| crystal | symmetry | case | experiment | method | remark | result |
|---|---|---|---|---|---|---|
| Mg4SiGe | P4/mmm | - | - | PBE | - | volume 21.7 Å³/atom |
| PtPdSi₂ | P2₁/m | at a (010) biaxial strain of -3%, indices referred to the ordered structure's axes | - | r2SCAN+D3(BJ)-ATM | - | density of states within about 0.4 eV of the Fermi level 0.210 states/eV per atom |
| rock-salt ZrN | Fm-3m | (001) surface, 15.9 Å film | ZrN (Fm-3m): work function 3.9 eV | optB88-vdW | - | work function 2.28 eV |
| 4H-SnS₂ | - | sheet, 2 ML | SnS2 (P-3m1): ionisation energy 6.54 eV | PBE+D3(BJ) | - | ionization energy 6.72 eV |
| InGaZnO4 | R3m | F substituting for O (next to 1 Ga and 3 In), 1 in 16 | - | PBE | - | substitution energy -0.18 eV |
| SrGa2Al2 | Imm2 | (010) surface, 4.5 Å film | - | PBEsol | - | mean distance to the nearest neighbour 2.766 Å; distance between the film's outermost nuclei 2.351 Å; shortest distance between two atoms 2.590 Å |
| W₂NbS₄Se₂ | Cm | - | - | r2SCAN+rVV10+SOC | - | density of states within about 0.4 eV of the Fermi level 0.283 states/eV per atom |
| B₃Sb₂As | Imm2 | (100)-oriented surface, 3.6 Å slab | - | LDA | - | electron affinity 4.27 eV |
| T2-MgAl₂C₂ | P3̄m1 | Sn-for-Al substitution, 1/12 substitution | - | PBE | doubtful | net spin moment of the cell 0.000 μB; largest spin moment on one atom 0.000 μB |
| HP3-SiS₂ | - | (110)-oriented surface, 13.3 Å slab | - | PBE0@PBE | - | computed band gap 4.26 eV |
| AlBN2 | R3m | - | - | HSE06@PBE | - | computed smallest direct gap 5.446 eV |
| Rb2CO3 | P63/mcm | (10-11) surface, 4.1 Å film | - | revPBE | - | computed smallest direct gap 2.490 eV |